Computed values

Compound; System; Functional; Remark; Height of its centre of mass above the sheet's mid-plane [Å]; Lateral dist. from CoM to defect center [Å]; Acute angle between the molecule's axis and the sheet's normal [degrees]; Bader charge of the molecule [e]; d_min(H_mol–B_sheet) [Å]; d_min(H_mol–N_sheet) [Å]
one H2 molecule on free-standing monolayer h-BN with a single N vacancy; the relaxed defect's two sides differ, and one is called the upper, in its physisorption well on the upper side; r²SCAN+rVV10; the molecule can also react with the sheet; 2.86; 1.27; 58; -0.01; 3.05; 3.28